{"compound": "orthorhombic SrCa2Te3", "space_group": "Immm", "system": "(010) facet, d_slab = 9.6 Å", "method": "r²SCAN", "ionization energy [eV]": 4.79}
{"compound": "trigonal germanium diiodide", "space_group": "P-3m1", "system": "two-dimensional crystal, number of layers: 1", "method": "HSE", "ionization energy [eV]": 6.34}
{"compound": "trigonal ordered Hg0.5Zn0.5Se0.25Te0.75", "space_group": "P3m1", "system": "(11-20) facet, d_slab = 10.9 Å", "method": "EV93", "ionization energy [eV]": 4.84}
{"compound": "triclinic KCN6O2", "space_group": "P-1", "system": "(010) facet, d_slab = 12.1 Å", "method": "HSE", "ionization energy [eV]": 7.47}